Simulation summary

At the rev-vdW-DF2 level, the band of the antisymmetric deformation of CH3 bonded to O (6 modes per cell) at the reacting site after the step O-H* + Hf(OMe)4 → O-Hf(OMe)3* + MeOH on hydroxylated m-HfO2(-111) with 2.3 terminal and 2.3 bridging OH groups per nm² (1.3 nm² cell) (remark: such values missed their lab check in r2SCAN+rVV10; the product may have lower forms) shows a harmonic wavenumber (intensity-weighted mean) of 1445 cm-1.
At the LC-ωPBE level, a Si dangling bond (backed by three C) near the interface of Al2O3 on 4H-SiC(0001) (0.8 Å into the 4H-SiC from interface 1, the Si face, (0001), of 4H-SiC against Al2O3, total charge 0, reaction: Si• + HF → Si-F + H) (remark: one path at one site in one model; a route with other bond changes is lower; not checked against measurements) shows a forward barrier of 1.03 eV and a reverse barrier of 0.88 eV.
At the r2SCAN with spin–orbit coupling + Boltzmann transport with a constant relaxation time level, C1 Lu3 Tl1 (Pm-3m) (r2SCAN structure) (remark: the same calculation in r2SCAN missed its lab check on Hall coefficients for a constant mean free path; its Fermi surface is small, so slight doping could change this greatly) shows an ordinary weak-field Hall coefficient at 295 K (negative if electron-like) of -153 ×10⁻¹⁰ m³/C.
According to a collision-limit estimate on ωB97M-V//PBE0-D3(BJ), the gas-phase reaction AsF2 → AsF + F (remark: not checked against measurements) has a log10 of an upper bound on the high-pressure rate constant in s⁻¹ (200 °C) of -33.0, a log10 of an upper bound on the high-pressure rate constant in s⁻¹ (300 °C) of -24.4 and a log10 of an upper bound on the high-pressure rate constant in s⁻¹ (400 °C) of -18.4.
At the HSE06 on r2SCAN geometries level, an O atom (bonded to 3 Ga at 1.83 to 1.99 Å) in amorphous In-Ga-Zn oxide (In:Ga:Zn = 1:4:1) (defect-free, quenched sample 1) (remark: such values missed their lab check; a learned potential made the glass) shows a quadrupole coupling C_Q of ¹⁷O of 5.54 MHz.
According to ωB97X-D3(BJ), gaseous NiOF⁻ (triplet, anion of: fluorooxonickel) has a harmonic wavenumber (mode 1 of 4 in ascending order) of 172 cm-1, a harmonic wavenumber (mode 2 of 4 in ascending order) of 175 cm-1, a harmonic wavenumber (mode 3 of 4 in ascending order) of 542 cm-1 and a harmonic wavenumber (mode 4 of 4 in ascending order) of 911 cm-1.
At the transition-state theory on r2SCAN+rVV10 level, the reaction [C2H3O2]* + MoCl5 → Cl* + [C2H3O2]MoCl4* at a full inhibitor layer of acetic acid (bound by AcOH + OH* → C2H3O2* + H2O; 4.5 per nm²), less one molecule per cell, on m-ZrO2(-111) hydroxylated with 4.5 bridging OH nm⁻² (1.33 nm² cell, gas at 10 Pa) (remark: not checked against measurements; from a constrained structure, not a true saddle; the true top may be higher; with estimated vibrations) shows a log10 of the prefactor of the reaction from the adsorbed state in s⁻¹ (400 °C) of 13.2 and a log10 of the rate constant of the reaction from the adsorbed state in s⁻¹ (400 °C) of 12.9.
According to CCSD(T)//ωB97X-D3(BJ), the gas-phase dissociative electron attachment e⁻ + InMe3(PH3) → InMe2(PH3) + CH3⁻ (remark: not checked against measurements) has a thermochemical threshold energy at 0 K of 2.73 eV.